Computed values

compound	symmetry	system	functional	remark	result
trigonal ordered MoS0.5SeTe0.5	P3m1	sheared by +4.5% between the [11-20] and [0001] axes	PBE+D3(BJ)	without LO-TO splitting	ω_max(Γ) 425 cm^-1
hexagonal Pt2Ge	P63/mmc	-	PBEsol	-	average DOS within approximately ±0.2 eV of the Fermi level 0.524 states/eV per atom